Simulation summary

[r²SCAN+rVV10] hydroxylated (101) face of α-cristobalite SiO2 with 4.9 OH nm⁻² present as single silanols, band of the Si-O stretch of OH bonded to Si (mixed with the symmetric N-C stretch of CH3 bonded to N; one mode per cell) at the reacting site after the step O-H* + HfCp(NMe2)3 → O-Hf(NMe2)3* + CpH, A_cell = 1.6 nm² (remark: such values missed their lab check in r2SCAN+rVV10; the product may have lower forms): band position (harmonic approximation) = 980 cm^-1, harmonic vibrational frequency upon H-to-D isotopic substitution = 976 cm^-1